We ran r2SCAN+rVV10 on RbGd3O4F2 [P-3] and found that its mean atomic volume is 15.9 A^3/atom. We ran r2SCAN on Fe4Rh [I4/m] and found that its mean atomic volume is 12.4 A^3/atom.